Simulation summary

Q: What does PBEsol ΔSCF on HSE06 geometries give for a Hf atom (bonded to 7 O at 2.05 to 2.37 Å; 2.9 Å from the defect's centre; 3.1 Å into the amorphous HfO2 from the interface) at an O vacancy (charge +1; spin moment 1 μB; 1.7 Å into the amorphous HfO2 from the interface) in a stack of non-crystalline HfO2 layer over a non-crystalline Al2O3 underlayer (remark: atoms' shifts narrowly missed their lab check; one small model of the interface; includes a wider rearrangement of the stack; the carrier is trapped on other atoms nearby; the frozen core made Hf's shifts 21% too large in test molecules)?
A: The initial-state contribution to the Hf 4f core-level shift relative to the mean line position inside defect-free amorphous HfO2 is 0.42 eV.

Task: estimate the rev-vdW-DF2 on r²SCAN+rVV10 geometries result for the reaction Si-H + HCl → Si-Cl + H2 of one molecule with one Si-H bond in hydrogenated amorphous silicon carbonitride (SiCN:H) with 39% H (modelled as Si36N22C28H54) (at one 1.5 Å bond picked as typical, with the attacked Si bonded to 1 H, 1 N and 2 C, and the leaving H to 1 Si) (remark: not checked against measurements; the glass is a bond-switching model).
Answer: pre-reactive complex energy relative to the separated reactants (free molecule and empty glass) -0.46 eV

Task: estimate the r2SCAN result for InTaS2 (space group P63/mmc) (r2SCAN structure) (remark: without dispersion, so weakly bound layers or chains may lie too far apart).
Answer: (ρ₀λ)_a, constant mean free path 18.2 ×10⁻¹⁶ Ω m², ρλ along the c axis at constant λ 36.6 ×10⁻¹⁶ Ω m² and resistivity-mean free path product ρλ in the constant-λ approximation (from the orientationally averaged conductivity) 21.8 ×10⁻¹⁶ Ω m²

Task: estimate the r²SCAN+rVV10 result for Sm-doped polar orthorhombic HfO2 (Pca2₁) with Sm on 6.25% of cation sites and charge-compensating vacancies on 1.56% of O sites (stress-free, one quasi-random Hf30Sm2O63 cell, lowest unconstrained path found for polarization reversal in 32 formula units) (remark: not checked against measurements).
Answer: barrier height for polarization switching 48.1 meV per formula unit

Q: What does ωB97M-V//ωB97X-D3(BJ) give for the dissociation of BOCl2⁻ into BCl2⁻ and O in the gas phase (remark: not checked against measurements)?
A: The dissociation energy D_0 is 8.59 eV.

Q: What does HSE06 ΔSCF give for a Zn atom (bonded to 5 O at 1.95 to 2.26 Å; 4.8 Å into the amorphous In3GaZn2O8 from the interface) in a stack of non-crystalline Al2O3 layer over a non-crystalline In3GaZn2O8 underlayer (remark: atoms' shifts narrowly missed their lab check; one small model of the interface)?
A: The Zn 2p core-electron binding energy shift (ΔCEBE), with the a-In3GaZn2O8 interior average set to zero is 0.24 eV.

Q: What does PBEsol ΔSCF on r²SCAN+rVV10 geometries give for an N atom (in a molecule with no bond to the surface; bonded to 2 C and Si; accepting an H bond from O; one of 2 alike) of intact adsorbed SiMe2(NMe2)2 on amorphous SiO2 with 4.1 OH per nm² (coverage 0.69 per nm²) (remark: its lab check passed, but had no case like this; one small patch, and a learned potential made the glass; the surface is metastable, as it has a lower form)?
A: The binding energy Eb of the nitrogen 1s level with respect to the vacuum level of the surface without adsorbates (calibrated to one measured line) is 404.81 eV.

Task: estimate the r2SCAN result for a single Cl-for-O substitution in an amorphous InGaZnO4 model obtained by cooling at 3 K ps⁻¹ (charge -1, as a chloride ion, with two electrons trapped near it, with Cl bonded to In at 2.50 Å, Zn at 2.55 Å, In at 2.60 Å, In at 2.77 Å) (remark: a learned potential made the glass; in a larger cell the conduction band may take its electrons).
Answer: highest harmonic vibrational frequency of the defect atoms (host fixed) 286 1/cm and Bader charge on that Cl atom -0.63 e

Task: estimate the RPBE result for the Σ3 (110) twist grain boundary in bcc W (remark: the same calculation in r2SCAN missed its lab check).
Answer: grain boundary energy 0.760 J m-2

Task: estimate the rev-vdW-DF2 on r²SCAN+rVV10 geometries result for one Zn atom on free-standing pristine monolayer 1T-HfSe2 (remark: not checked against measurements; may not be converged).
Answer: trans-sheet penetration energy barrier measured from the as-landed position 2.55 eV

Q: What does rev-vdW-DF2 give for the band of the bend of SiH bonded to three Si (2 modes per cell) at the reacting site after the step GeH4(g) → GeH3* + H* (at two bonded surface atoms (bare Si and bare Si)) on otherwise hydrogen-terminated Si(110) surface (1.3 nm² cell) (remark: not checked against measurements; the product may have lower forms)?
A: The infrared band strength per cell for out-of-plane polarisation is 1.4 km/mol.

Task: estimate the PBE0-D3(BJ)//ωB97X-D3(BJ) result for H + SiH3N(CH3)2 → H2 + SiH3N(CH2)(CH3) (abstraction, gas phase) (remark: the same calculation in ωB97M-V missed its lab check on activation energies).
Answer: ΔH‡ (298 K, doublet path, vs. separated reactants) -0.1 kJ mol⁻¹